DFT-HSE06 gives Ni(H2PO4)2·2H2O (P21/c) a computed min. direct gap of 6.09 eV.
DFT-r2SCAN gives Sc3Rh2In3 (P-62m, no. 189) an unscreened plasma frequency of 4.31 eV, a root-mean-square Fermi velocity of 5.10 ×10⁵ m/s, a ρ0λ product of 14.4 ×10⁻¹⁶ Ω m², an ωp,min of 3.67 eV, a Drude plasma energy (maximum over directions) of 5.36 eV and a ρ0λ along the best axis of 10.6 ×10⁻¹⁶ Ω m².
DFT-r2SCAN predicts that iron iodate (P63, no. 173) has a mean Fe spin magnetic moment including the spin polarization it induces of 5 μ_B.
DFT-r2SCAN gives Nb2PtAu (I4/mmm, no. 139) an unscreened Drude plasma energy of 6.20 eV, a minimum unscreened plasma energy over polarizations of 5.74 eV, a lowest plasmon energy of 13.37 eV, a negative of the ratio of the real to the imaginary part of the permittivity at 633 nm of 0.50, a total solar absorptance of an opaque surface of 35 % and a visible transmittance T_vis at a film thickness of 10 nm of 23 %.